DFT results

PtNi$_{5}$(100) slab (Cmmm), 3.6 Å film
functional: DFT (PBE)
mean nearest-neighbor separation: 2.417 Å
vertical distance between the film's topmost and bottommost nuclei: 1.892 Å
minimum nearest-neighbour distance: 2.379 Å

wurtzite HgS (P63mc), (10-10) surface, 7.4 Å film
functional: DFT (PBE)
mean nearest-neighbor separation: 2.506 Å
vertical distance between the film's topmost and bottommost nuclei: 5.490 Å
minimum nearest-neighbour distance: 2.469 Å

ordered AlP$_{0.5}$Sb$_{0.5}$(010) slab (Cm), 6.2 Å film
functional: DFT (PBE)
mean nearest-neighbor separation: 2.442 Å
vertical distance between the film's topmost and bottommost nuclei: 4.897 Å
minimum nearest-neighbour distance: 2.330 Å

TiNiGe$_{2}$(100) slab (Pmn2$_{1}$), 3.9 Å film
functional: DFT (PBEsol)
mean nearest-neighbor separation: 2.434 Å
vertical distance between the film's topmost and bottommost nuclei: 2.805 Å
minimum nearest-neighbour distance: 2.398 Å

ordered HfSe$_{0.25}$S$_{0.75}$Te (P3m1), isolated sheet, 1 layer
functional: PBE+D3(BJ)
mean nearest-neighbor separation: 2.661 Å
separation of the outermost nuclei along the surface normal: 3.426 Å
unit cell dimension a: 7.538 Å

BiSbS$_{3}$ (C2/m), isolated sheet, 1 layer
functional: PBE+D3(BJ)
mean nearest-neighbor separation: 2.711 Å
separation of the outermost nuclei along the surface normal: 6.601 Å
unit cell dimension a: 3.935 Å
lattice parameter b: 6.830 Å

Mn$_{2}$V$_{2}$O$_{7}$(110) slab (C2/m), 10.0 Å film
functional: DFT (PBEsol)
mean nearest-neighbor separation: 1.782 Å
vertical distance between the film's topmost and bottommost nuclei: 9.239 Å
minimum nearest-neighbour distance: 1.712 Å

Zn2Al3 (Immm), (010) surface, 14.2 Å film
functional: DFT (PBEsol)
mean nearest-neighbor separation: 2.750 Å
vertical distance between the film's topmost and bottommost nuclei: 12.52 Å
minimum nearest-neighbour distance: 2.724 Å

Nb$_{2}$AlC MAX phase(10$\bar{1}$0) slab (P6$_{3}$/mmc), 5.4 Å film
functional: DFT (PBEsol)
mean nearest-neighbor separation: 2.276 Å
vertical distance between the film's topmost and bottommost nuclei: 5.727 Å
minimum nearest-neighbour distance: 2.132 Å

Al2NP (R-3m), (11-20) surface, 9.4 Å film
functional: DFT (PBEsol)
mean nearest-neighbor separation: 2.027 Å
vertical distance between the film's topmost and bottommost nuclei: 9.945 Å
minimum nearest-neighbour distance: 1.892 Å

PdSi(001) slab (Pmmn), 10.0 Å film
functional: DFT (PBEsol)
mean nearest-neighbor separation: 2.427 Å
vertical distance between the film's topmost and bottommost nuclei: 8.102 Å
minimum nearest-neighbour distance: 2.370 Å

ordered In$_{0.6}$Al$_{0.2}$Ga$_{0.2}$As(010) slab (Cm), 8.4 Å film
functional: DFT (PBEsol)
mean nearest-neighbor separation: 2.500 Å
vertical distance between the film's topmost and bottommost nuclei: 6.870 Å
minimum nearest-neighbour distance: 2.428 Å

ZrSnS$_{2}$Se$_{2}$ (P2/m), isolated sheet, 2 layers
functional: PBE+D3(BJ)
mean nearest-neighbor separation: 2.612 Å
separation of the outermost nuclei along the surface normal: 9.188 Å
mean spacing of neighbouring layers: 5.936 Å

TaNbW$_{3}$(110) slab (I4mm), 4.6 Å film
functional: DFT (PBE)
mean nearest-neighbor separation: 2.620 Å
vertical distance between the film's topmost and bottommost nuclei: 2.232 Å
minimum nearest-neighbour distance: 2.542 Å

TaS(11$\bar{2}$0) slab (P$\bar{6}$m2), 9.8 Å film
functional: DFT (PBE)
mean nearest-neighbor separation: 2.502 Å
vertical distance between the film's topmost and bottommost nuclei: 8.695 Å
minimum nearest-neighbour distance: 2.427 Å

Ge$_{5}$Si$_{2}$C(11$\bar{2}$0) slab (P3m1), 3.8 Å film
functional: DFT (PBEsol)
mean nearest-neighbor separation: 2.190 Å
vertical distance between the film's topmost and bottommost nuclei: 2.813 Å
minimum nearest-neighbour distance: 1.833 Å